DFT results

Al3Pd4MgLa2 [P-4m2] was studied in r2SCAN meta-GGA, where its plasma frequency equals 4.23 eV, its rms Fermi velocity equals 4.48 ×10⁵ m/s, its resistivity times mean free path equals 13.1 ×10⁻¹⁶ Ω m², its lowest plasma frequency equals 3.02 eV, its highest plasma frequency equals 4.72 eV and its resistivity times mean free path along best axis equals 10.2 ×10⁻¹⁶ Ω m². LaPtAl2Ge [I4mm] was studied in r2SCAN meta-GGA, where its bulk modulus equals 102 GPa. Within r2SCAN meta-GGA, Sn3InAu4La2 [P-4m2] is found to have an electrons per atom (filled shells, La 5d) of 2.1, a band centre from the Fermi level (filled shells, La 5d) of -2.33 eV, an electrons per atom (filled shells, La 4f) of 0.2, a band centre from the Fermi level (filled shells, La 4f) of -1.60 eV, an electrons per atom (filled shells, Au 5d) of 9.6 and a band centre from the Fermi level (filled shells, Au 5d) of -5.18 eV. Within r2SCAN meta-GGA, PbKRbO3 [C2/c] is found to have a r2SCAN gap without the coupling of 1.85 eV. V2CrO6 [P-1] was studied in r²SCAN+U, where its mean Bader basin volume (Cr) equals 7.9 Å³, its mean Bader basin volume (V) equals 7.6 Å³ and its mean Bader basin volume (O) equals 15.1 Å³. Within r²SCAN+rVV10, La6PtSb2 [P-62m] is found to have an energy of formation of -0.99 eV/atom. Within r²SCAN+rVV10, C14H11NO4 [C2/c] is found to have a distance to the next valence band of 0.12 eV. Within r2SCAN meta-GGA, Al5Mg7La [Imm2] is found to have a calculated band gap of 0.00 eV. Bi3La4Sr2N2 [I4/mmm] was studied in r²SCAN+rVV10, where its colour CIELAB (L*) equals 65, its colour CIELAB (a*) equals 2, its colour CIELAB (b*) equals -8 and its colour CIELAB (C*) equals 8. Ga2O5P [P-1] was studied in r2SCAN meta-GGA, where its distance to the next valence band equals 0.72 eV. Within r2SCAN meta-GGA, CrAs [P63/mmc] is found to have a wavelength (dip in reflectance) of 620 nm and a reflectance (dip in reflectance) of 40 %. YAgCs2Br6 [Fm-3m] was studied in r²SCAN+rVV10, where its calculated least direct gap slope with log volume equals 2.02 eV and its hydrostatic bulk modulus equals 27.7 GPa.